DFT results

According to DFT (r2SCAN), chalcopyrite N2SiZn (-1% (110) biaxial strain) has an energy relative to the unstrained structure of 2.927 meV atom⁻¹ and a mean in-plane normal stress in the tension-positive convention of -4.629 GPa.